| Formula | System | Theory | Remark | Lower limit of the decimal logarithm of the uptake rate on W covered with O relative to that on SiOCH at 150 °C | Lower limit of the decimal logarithm of the uptake rate on W covered with O relative to that on SiOCH at 250 °C | Lower limit of the decimal logarithm of the uptake rate on W covered with O relative to that on SiOCH at 350 °C | Upper bound of log₁₀(rA/rB) with A = O-covered W and B = SiOCH at 150 °C | Upper bound of log₁₀(rA/rB) with A = O-covered W and B = SiOCH at 250 °C | Upper bound of log₁₀(rA/rB) with A = O-covered W and B = SiOCH at 350 °C |
|---|---|---|---|---|---|---|---|---|---|
| W(110), with half a layer of O in threefold hollows (2×1) versus methylated amorphous SiO2 (a model of SiOCH), with 2.8 Si-CH3 and 1.4 OH per nm² | initial uptake of bis(ethylcyclopentadienyl)ruthenium with no inhibitor, precursor pressure of 10 Pa | transition-state theory on rev-vdW-DF2//r2SCAN+rVV10 (no better than guessing on published processes) | this method missed its lab check on sticking probabilities; first steps on ideal surfaces, not a film's selectivity; one patch of a glass that a learned potential made; the limits are for a further step that takes 1 s or no time; the slab may have a lower form; this approach missed its lab check on selectivity; uptake on O-covered W may be too high; uptake on SiOCH may be too high | 17.7 | 15.7 | 12.6 | 21.9 | 17.1 | 13.8 |